Calculations on ordered Si0.5Ge0.5 (P-6m2) with DFT (LDA) yield an elastic stiffness c33 of 194.8 GPa, an elastic stiffness c44 of 44.32 GPa, a ν_H of 0.225, a Vickers hardness predicted by an empirical model of 8.598 GPa, a polycrystalline longitudinal sound velocity of 6.361 km s⁻¹ and a v_t (polycrystal) of 3.788 km s⁻¹. With DFT-PBEsol, we obtain for Mn2Co4GeSb (R-3m) a near-Fermi-level density of states (DOS, window half-width ≈ 0.2 eV) of 0.411 states/eV per atom, a spin polarization P close to the Fermi level of 18.90 % and a highest spin magnetic moment among all atomic sites of 3.094 μB.